Calculated properties

dication [Mn(NH3)6]²⁺ in water, octahedral, sextet; ωB97M-V/SMD//B3LYP-D4 with no outer waters; Mn charge in Knizia's intrinsic atomic orbital scheme 1.41 e; mean charge on an ammine (NH3) ligand from intrinsic atomic orbital analysis 0.10 e; net atomic charge of the most positive H from IAO population analysis 0.324 e; spin population at the Mn center 4.80
[MnCl3(OH)]2− in water, tetrahedral, sextet; ωB97M-V/SMD//B3LYP-D4 with no outer waters; Mn charge in Knizia's intrinsic atomic orbital scheme 1.28 e; mean IAO partial charge on the Cl ligands -0.82 e; q_IAO(OH ligand) -0.81 e; net atomic charge of the most positive H from IAO population analysis 0.365 e; spin population at the Mn center 4.74
aqueous [MnCl3(H2O)3], octahedral, quintet; ωB97M-V/SMD//B3LYP-D4 with no outer waters; Mn charge in Knizia's intrinsic atomic orbital scheme 1.48 e; mean IAO partial charge on the Cl ligands -0.59 e; mean IAO partial charge on the H₂O ligands 0.09 e; net atomic charge of the most positive H from IAO population analysis 0.439 e; spin population at the Mn center 4.02